Compound; Space group; Theory; Result
tetragonal SnTiZr₂; P4/mmm, no. 123; HSE12; density of states within about 0.4 eV of the Fermi energy 0.777 states/eV per atom
monoclinic ordered IrSbSe₀.₅S₀.₅; P2₁, no. 4; r2SCAN; mean atomic volume 19 Å3/atom